DFT results

When Al2Ga9In in P4/mmm, no. 123 is calculated with r2SCAN, the formation energy is 0.1 eV per atom. When Br3K2Rb in P-3m1, no. 164 is calculated with r2SCAN+rVV10, the energy spacing of the two uppermost valence bands is 0.00 eV. We ran r2SCAN on In3ScZr2 in Cmmm, no. 65 and found that its volume per atom is 22 A^3/atom. We ran r2SCAN on Al5Ni6Zn in Cmmm, no. 65 (remark: metallic, and in good metals electrons carry most of the heat) and found that its B/G ratio is 2.32, its longitudinal speed of sound is 6.50 km s⁻¹, its sound velocity vT (shear mode) is 3.40 km s⁻¹, its mean sound velocity vm is 3.80 km s⁻¹, its θD is 499 K and its κph,min is 1.4 W/(m·K). When AuLa2Te4 in P21/m, no. 11 is calculated with r2SCAN+rVV10, the ρλ product along the least favorable axis is 378 ×10⁻¹⁶ Ω m². We ran r2SCAN+U on FeIrO6Y in P-31c, no. 163 and found that its average net Bader charge per Y atom is 2.25 e, its average net Bader charge per Fe atom is 1.98 e, its average net Bader charge per Ir atom is 2.20 e and its average net Bader charge per O atom is -1.07 e. We ran r2SCAN on AuMnSn2 in P-3m1, no. 164 and found that its CIELAB lightness L* is 87, its CIELAB a* is 0.00, its CIE b* is 2 and its metric chroma C*ab is 2. When Cr4V2W3 in P-3m1, no. 164 is calculated with r2SCAN, the ρλ product along the least favorable axis is 18.9 ×10⁻¹⁶ Ω m².